{"formula": "Cu2Ag2Sn", "sg": "P4/m", "xc": "r²SCAN+rVV10", "formation energy [eV per atom]": 0.11}
{"formula": "tetragonal Hg2GeTe4", "sg": "I-4, tetragonal", "case": "temperature: 600, bands: hse06, carriers: holes, doping: 19", "xc": "strained cells' stresses (r²SCAN)", "longitudinal modulus, as AMSET was given it [GPa]": 48}
{"formula": "hexagonal NaTiS2", "sg": "P6_3/mmc, hexagonal", "case": "start: r²SCAN", "xc": "G₀W₀@r²SCAN", "lifetime of electrons at 2 eV by G0W0 [fs]": 1.3, "inelastic mean free path of electrons at 2 eV by G0W0 [nm]": 0.2, "lifetime of holes at 2 eV by G0W0 [fs]": 7.3, "inelastic mean free path of holes at 2 eV by G0W0 [nm]": 2.8, "inelastic mean free path of electrons at 5 eV by G0W0 [nm]": 0.7}
{"formula": "trigonal Ni11GaGe4Si2O24", "sg": "P-3m1, trigonal", "case": "double counting: following, bands: r2scan, kelvin: 600, wavelength: 5000", "xc": "r²SCAN+DMFT at 600 K with no U on the anions, paramagnetic, from the conductivity under 0.5 eV", "plasma energy of the conductivity under 0.5 eV by DMFT [eV]": 1.80}